First-principles data

| Compound | System | Method | Remark | Result |
|---|---|---|---|---|
| vacuum-separated HfO$_2$ (010) slab containing 6 cation layers and constructed from the monoclinic structure (space group P21/c) | 26 Å² surface cell, 2 H$_2$O added to each of the top and bottom faces | one-shot HSE06 on r2SCAN+rVV10 orbitals and geometries | not checked against measurements; sensitive to the arrangement of H | change in ionisation energy from the bare film (from the bulk band edge, mean of both faces) -2.31 eV |
| interstitial hydrogen near the interface between amorphous SiO$_2$ and the underlying amorphous InGaZnO$_4$ | site in a-SiO$_2$ at 5.7 Å from interface no. 1, bound to 1 O in the +1 state and to 1 Si in the -1 state | TASK | one site in one model; includes a wider rearrangement of the stack; its depth differs with its charge; the same calculation in HSE06 missed its lab check | effective correlation energy U (charge 0) -1.83 eV |